First-principles data

Compound  Symmetry  System  Functional  Remark  Result  measured
ZrRhAu  I4mm  -  r2SCAN+SOC  -  DOS near EF (about ±0.2 eV) 0.576 states/eV per atom; Fermi-surface average of vF 3.033 10⁵ m/s  -
(100) intermetallic LaRuSn3 surface  I4mm  7.1 Å thick film  DFT (PBEsol)  -  DOS near EF (about ±0.2 eV) 0.733 states/eV per atom  -
(100) intermetallic LaAuInGa2 surface  Imm2  6.5 Å thick film  DFT-LDA  -  DOS near EF (about ±0.2 eV) 0.609 states/eV per atom  -
(11-20) intermetallic NbAu2Ag surface  R3m  8.7 Å thick film  N12  -  DOS near EF (about ±0.2 eV) 0.660 states/eV per atom  -
intermetallic DyAl3  -  (111) thin film, about 7 Å thick, with scandium in place of the outermost dysprosium  r2SCAN meta-GGA  -  DOS near EF (about ±0.2 eV) 0.740 states/eV per atom; maximum atom-resolved spin moment 4.812 Bohr magnetons  -
Ti5Ru4Rh  P4/mmm  (110) surface, 8.6 Å film  optB88-vdW  -  DOS near EF (about ±0.2 eV) 0.708 states/eV per atom  -
MnNiSn  P63/mmc  (11-20) surface, 8.6 Å film  DFT (PBEsol)  -  DOS near EF (about ±0.2 eV) 0.812 states/eV per atom; spin polarization near the Fermi level -33.05 %; maximum atom-resolved spin moment 3.571 Bohr magnetons  -
HfTi2Te6 (hafnium titanium telluride)  P-31m  2D form, 4L  HSE06+D3(BJ)  -  DOS near EF (about ±0.2 eV) 0.262 states/eV per atom  -
YZr2N3  I4/mmm  (001) surface, 7.0 Å film  DFT (PBEsol)  -  DOS near EF (about ±0.2 eV) 0.230 states/eV per atom  -
CoB (cobalt boride)  I4_1/amd  (110) slab, 4.1 Å thick film  r2SCAN meta-GGA  -  DOS near EF (about ±0.2 eV) 0.554 states/eV per atom  -
MgLaPd2Ge2 (magnesium lanthanum palladium germanide)  P-3m1  (10-10) slab, 15.0 Å thick film  r2SCAN+SOC  -  DOS near EF (about ±0.2 eV) 0.523 states/eV per atom  -
Ta4MoC4 (tantalum molybdenum carbide)  I4/m  (100) slab, 3.5 Å thick film  HSE06 hybrid DFT  -  DOS near EF (about ±0.2 eV) 0.552 states/eV per atom  -
CsCl-type TmCd  Pm-3m  -  HSE06 hybrid DFT  -  DOS near EF (about ±0.2 eV) 2.470 states/eV per atom; spin polarization near the Fermi level -81.18 %; maximum atom-resolved spin moment 1.559 Bohr magnetons  -
YB6 (yttrium boride)  Pm-3m  -  r2SCAN+SOC  -  DOS near EF (about ±0.2 eV) 0.120 states/eV per atom  -
VO2(R)  -  -  DFT (PBEsol)  -  DOS near EF (about ±0.2 eV) 0.502 states/eV per atom; spin polarization near the Fermi level 81.81 %; maximum atom-resolved spin moment 0.860 Bohr magnetons  -
(11-20) Bi1 C3 Ti4 surface  R-3m  7.9 Å thick film  r2SCAN meta-GGA  -  DOS near EF (about ±0.2 eV) 0.595 states/eV per atom  -
V7Ge (vanadium germanide)  I4/mmm  (100) slab, 4.2 Å thick film  DFT (PBEsol)  -  DOS near EF (about ±0.2 eV) 1.127 states/eV per atom  -
Sc2O (scandium oxide)  I4_1/amd  (110) slab, 10.8 Å thick film  DFT (PBEsol)  -  DOS near EF (about ±0.2 eV) 0.956 states/eV per atom  -
Zr3Rh2PdAl3  P-62m  (10-10) surface, 12.3 Å film  TASK  -  DOS near EF (about ±0.2 eV) 0.578 states/eV per atom  -
MnAl  I41/amd  -  PBEsol+SOC  -  DOS near EF (about ±0.2 eV) 0.689 states/eV per atom; maximum atom-resolved spin moment 2.599 Bohr magnetons; maximum on-site orbital magnetic moment (absolute value) 0.015 Bohr magnetons  MnAl (τ, P4/mmm): ordered moment 1.94 μB (for Mn)
intermetallic LaTa2Ru3  P4/mmm  -  HSEsol+SOC  -  DOS near EF (about ±0.2 eV) 0.548 states/eV per atom  -
L12 AgCu3  Pm-3m  (111) surface, 8.6 Å film  DFT (PBEsol)  -  DOS near EF (about ±0.2 eV) 0.275 states/eV per atom  -
(11-20) intermetallic CoCu2Al3 surface  P3m1  4.1 Å thick film  vdW-DF-cx  -  DOS near EF (about ±0.2 eV) 0.708 states/eV per atom; spin polarization near the Fermi level -34.95 %; maximum atom-resolved spin moment 1.425 Bohr magnetons  -
intermetallic CoPt3  P4/mmm  -  WC  -  DOS near EF (about ±0.2 eV) 1.143 states/eV per atom; Fermi-surface average of vF 3.779 10⁵ m/s; spin polarization near the Fermi level -19.35 %; maximum atom-resolved spin moment 2.009 Bohr magnetons  CoPt3 (L1_2 ordered, Pm-3m): ordered moment 1.64 μB (for Co, bulk, chemically ordered, polarized neutron scattering)
intermetallic TaAu5  Amm2  -  DFT (PBEsol)  -  DOS near EF (about ±0.2 eV) 0.439 states/eV per atom; GH 42.01 GPa; Hill-averaged Young's modulus 117.2 GPa; isotropic Poisson ratio (VRH) 0.396; polycrystalline longitudinal sound velocity 3.579 km/s; transverse sound velocity vt of the polycrystalline aggregate 1.488 km/s  -
intermetallic NbRhAu  I4mm  -  DFT (PBEsol)  -  DOS near EF (about ±0.2 eV) 0.649 states/eV per atom; Fermi-surface average of vF 3.447 10⁵ m/s  -
intermetallic Zr4Ru  I4/m  -  HSE06 hybrid DFT  -  DOS near EF (about ±0.2 eV) 0.874 states/eV per atom  -
Cu7GaSi2 (copper gallium silicide)  I4/mmm  -  r2SCAN meta-GGA  -  DOS near EF (about ±0.2 eV) 0.275 states/eV per atom  -
Ag2Cu2In  R-3m  -  HSE06 hybrid DFT  -  DOS near EF (about ±0.2 eV) 0.269 states/eV per atom  -
(11-20) intermetallic Ru2Co surface  P-6m2  5.3 Å thick film  BLYP  -  DOS near EF (about ±0.2 eV) 1.589 states/eV per atom; spin polarization near the Fermi level -9.69 %; maximum atom-resolved spin moment 1.671 Bohr magnetons  -
IrCo8  I4/mmm  (001) surface, 5.3 Å film  r2SCAN meta-GGA  -  DOS near EF (about ±0.2 eV) 0.659 states/eV per atom; spin polarization near the Fermi level -64.63 %; maximum atom-resolved spin moment 2.089 Bohr magnetons  -
(100) intermetallic TiPtNiZn surface  I-4m2  3.8 Å thick film  DFT (PBEsol)  doubtful  DOS near EF (about ±0.2 eV) 0.470 states/eV per atom  -